DFT results

With r²SCAN+rVV10, we obtain for Pt3In2Bi (P6/mmm) a crystallographic density Dx of 13.41 g cm⁻³, an energy relative to the most stable decomposition products of 208 meV atom⁻¹, a cohesive energy (E_coh) of 4.66 eV/atom and a Fermi-level density of states of 0.79 per eV per atom.
Calculations on cubic Y3Al(111) (Pm-3m) with r²SCAN yield an E_vac − EF of 3.5 eV.